VASP (HSE06) predicts that (2/3 NH<sub>2</sub> + 1/3 CN)/Ge(111) (ε = +1%) has an ionisation potential of 5.47 eV.

Our DFT code (r²SCAN) predicts that Ge(111) with mixed Cl/N/NC termination (1/3 ML each) has an ionisation potential of 7.00 eV and an electron affinity of 6.65 eV.

Our DFT code (r²SCAN) predicts that ⅔ CN + ⅓ Br on the Si face of 3C-SiC(111) at −2.3% strain has an ionisation potential of 9.34 eV and an electron affinity of 7.80 eV.

VASP (HSE06) predicts that the Si-polar (111) surface of zinc-blende SiC at −2% applied strain with CN at two-thirds of the sites and iodine at the rest has an ionisation potential of 9.08 eV and an electron affinity of 6.97 eV.

VASP (HSE06) predicts that ⅔ H + ⅓ As on the Si face of 3C-SiC(111) at +1% strain has an ionisation potential of 6.46 eV.

Our DFT code (r²SCAN) gives −1.5%-strained (111)-oriented diamond with hydrogen surface termination an ionisation potential of 3.22 eV and an electron affinity of -1.18 eV.

VASP (HSE06) predicts that H/Br-terminated Si(111) (H:Br = 2:1, ε = +0.7%) has an ionisation potential of 5.48 eV and an electron affinity of 4.36 eV.

Our DFT code (r²SCAN) predicts that ⅓ H + ⅓ I + ⅓ OLi on the Si face of 3C-SiC(111) at −0.5% strain has an ionisation potential of 4.93 eV.

Our DFT code (r²SCAN) predicts that 1:1:1 H/N/OH-terminated 3C-SiC(111) (C face, −0.5% strain) has an ionisation potential of 5.51 eV and an electron affinity of 3.83 eV.

hybrid DFT (HSE06) predicts that Si(111) terminated with 2/3 F and 1/3 SH has an ionisation potential of 6.27 eV and an electron affinity of 5.14 eV.

Our DFT code (r²SCAN) gives CH<sub>3</sub>/H/I-functionalized Si(111) (1/3 coverage each, ε = −1.5%) an ionisation potential of 4.71 eV and an electron affinity of 4.09 eV.

hybrid DFT (HSE06) predicts that ⅔ CN + ⅓ CF3 on Si(111) at −2% strain has an ionisation potential of 8.59 eV and an electron affinity of 7.68 eV.